First-principles data

compound; symmetry; method; calculated bandgap energy [eV]
Ba2Zn2GeSn; P-6m2; HSE; 0.00